Simulation summary

r²SCAN run on SnBa2S3F2 (Pnma), at 600 K finished: cubic force at classical thermal amplitudes (% of harmonic) = 29, four-phonon scattering as a percentage of all scattering of heat-carrying phonons = 10, percentage of κ_lat carried by phonon coherences = 16